Simulation summary

Crystal	Space group	System	Functional	Result
Ni₂In₃	P-3m1, trigonal	Sb_Ni, 1 in 12	optPBE-vdW	N(E) within ~0.4 eV of E_F 0.367 states/eV per atom
Pt₇Ni	Fm-3m, cubic	Fe_Ni, 1 in 4	r²SCAN+rVV10	N(E) within ~0.4 eV of E_F 1.130 states/eV per atom; DOS spin polarization near E_F -24.37 %; net spin magnetic moment per cell 13.11 Bohr magnetons; maximum local spin moment 3.590 Bohr magnetons
Ba₂Ga₃Si	P-6m2, hexagonal	Al_Si, 1 in 4	r2SCAN meta-GGA	N(E) within ~0.4 eV of E_F 0.487 states/eV per atom
Mg₂TiPd₉	P4/mmm, tetragonal	V_Pd× (site 2 of 4), 48-atom cell	optB88-vdW	N(E) within ~0.4 eV of E_F 0.808 states/eV per atom
Zr2TiC2	C2/m	neutral Zr vacancy (5-fold site), 30-atom cell	r2SCAN meta-GGA	N(E) within ~0.4 eV of E_F 0.527 states/eV per atom
PdNb₂S₆	C2/m, monoclinic	Cl_S (site 1 of 3), 8.33% Cl	r²SCAN+D3(BJ)	N(E) within ~0.4 eV of E_F 0.211 states/eV per atom
TaPt₁₂Al₃	P4/mmm, tetragonal	Ta_Al× (site 1 of 2), 32-atom cell	r2SCAN meta-GGA	N(E) within ~0.4 eV of E_F 0.355 states/eV per atom
Sc₅As₃	P6₃/mcm, hexagonal	Asᵢ×, 32-atom cell	MS1	N(E) within ~0.4 eV of E_F 0.694 states/eV per atom
Zr₂Ti₃CrN₆	C2/m, monoclinic	V_Ti× (site 1 of 2), 24-atom cell	r2SCAN meta-GGA	N(E) within ~0.4 eV of E_F 0.316 states/eV per atom; DOS spin polarization near E_F -4.20 %; net spin magnetic moment per cell 4.431 Bohr magnetons; maximum local spin moment 2.486 Bohr magnetons
Mn₂Pt₁₀AsP	I4/mmm, tetragonal	-	DFT-LDA	N(E) within ~0.4 eV of E_F 0.467 states/eV per atom; DOS spin polarization near E_F 42.63 %; G_H 85.38 GPa; VRH Young's modulus 230.0 GPa; maximum zone-centre vibrational frequency of the computational cell 326.2 1/cm; maximum local spin moment 3.808 Bohr magnetons
TaWV₂S₈	P-6m2, hexagonal	-	rVV10	N(E) within ~0.4 eV of E_F 0.391 states/eV per atom; DOS spin polarization near E_F -25.46 %; maximum local spin moment 0.824 Bohr magnetons
Cu₂ZnGeS₂Te₂	Fmm2, orthorhombic	-	r²SCAN+SOC	N(E) within ~0.4 eV of E_F 0.113 states/eV per atom